First-principles data

crystal	space group	method	remark	net spin moment [Bohr magnetons per atom]
Cl1 Li7 N2	C2/m, no. 12	r2SCAN	-	0.00
ordered Hf₀.₇₅Ti₀.₂₅O₂	P2, no. 3	r²SCANh	-	0.00
Al3 Ir1	P6₃/mmc, no. 194	r2SCAN	-	0.00
low-temperature covellite (CuS)	-	PBE	-	0.00
ThAl3	Pm-3m	r2SCAN	-	0.00
ordered Cs₀.₅Rb₁.₅O	P4̄m2, no. 115	r²SCAN+rVV10	-	0.00
As1 Mg1 Na1	Pnma, no. 62	HSEsol	-	0.00
Cl6 Cs3 Lu1	P2₁/c, no. 14	r2SCAN	-	0.00
Co2 Fe1 Ti1	Fm3̄m, no. 225	PBE	-	1.34
Hf2 La2 N5 Ta2	R3m, no. 160	r2SCAN	-	0.00
Fe1 Na2 O8 S2	C2/c, no. 15	r2SCAN	-	0.00
Ag1 Na4 Pt4 Sn1	C2, no. 5	r2SCAN	-	0.00
ScFeInAl4	P4/mmm	r2SCAN	-	0.00
TlBiO2	C2/c	HSE06+D3	-	0.00
Be1 S2 Zn1	F4̄3m, no. 216	r2SCAN	-	0.00
Fe5 O12 Ti3	P1, no. 1	r²SCAN+U	the magnetic order is undecided	0.20
Cr1 Cs1 I5 K1	P4₂mc, no. 105	r2SCAN	-	0.38
Si	-	PBE	-	0.00
Ba1 F3 O2 Ta1	P4/nmm, no. 129	r²SCAN+rVV10	-	0.00
Al1 Au1 Ba2 Ge2	Pmma, no. 51	PBE	-	0.00
Bi1 Mg3 Sb1	P3m1, no. 156	r²SCAN+rVV10	-	0.00
MgFe(CN)4	Cmmm	r2SCAN	-	0.00
TiFeSi	Pnma	r2SCAN	-	0.66
Fe3 O12 Sn1 Sr4	R3̄, no. 148	r²SCAN+U	-	0.60
La2 Mg1 O6 Zr1	Fm3̄m, no. 225	r2SCAN	-	0.00
Ca1 O6 Sr1 Tc2	Pmc2₁, no. 26	r2SCAN	-	0.00
Ba4 Na1 O12 Sb3	Im3̄m, no. 229	HSE06	-	0.00
Ni1 O4 Re1	P2₁/c, no. 14	r²SCAN+U	the magnetic order is undecided	0.23
cubic K₂TeBr₆	-	r²SCAN+rVV10	-	0.00
As1 Eu1 Li1	P6̄2m, no. 189	PBE	-	2.33
Ag2 Cs1 H3	P6̄2m, no. 189	r2SCAN	-	0.00
Ag2 Cl4 Co1	I4̄2m, no. 121	r²SCAN+U	the magnetic order is undecided	0.43